First-principles data

| Crystal | Symmetry | System | Theory | Remark | Result |
|---|---|---|---|---|---|
| K2MgHgBr6 | P4/mmm | at 4.5 GPa | MACE-MPA-0 (machine-learned potential) | - | volume 29.4 Å³/atom |
| SnVSe$_4$ | P2/m | -3% uniaxial strain parallel to [010] | LDA | - | net moment 0.00 μB/atom |
| WSSe | P3m1 | - | r2SCAN+rVV10 | - | volume 19.4 Å³/atom |
| AlGaSc$_2$O$_6$ | Cm | -3% strain along the [010] axis, no transverse cell relaxation | PBEsol | - | energy relative to the unstrained cell 10.40 meV/atom; uniaxial stress, positive in tension -10.50 GPa |
| FeSi-type SnRh | - | -0.5% uniaxial strain parallel to [110] | PBEsol | - | energy relative to the unstrained cell 0.186 meV/atom; uniaxial stress, positive in tension -0.675 GPa |
| PbCu$_2$O$_2$ | C2/c | -2.25% (010) biaxial strain | SCAN | - | mean electron mass 0.41 m_e |
| In$_2$TeSe | R3m | - | PBE+D3(BJ) | - | shear modulus (Hill average) 15.04 GPa; Young's modulus (Hill average) 37.91 GPa; elastic constant C11 58.59 GPa; elastic constant C12 18.34 GPa; elastic constant C13 13.72 GPa; elastic constant C33 36.38 GPa |
| NiZr$_2$ | I4/mcm | at a pressure of 4 GPa | PET-OMAD-S (machine-learned potential) | without LO-TO splitting | top optical phonon 248 cm-1 |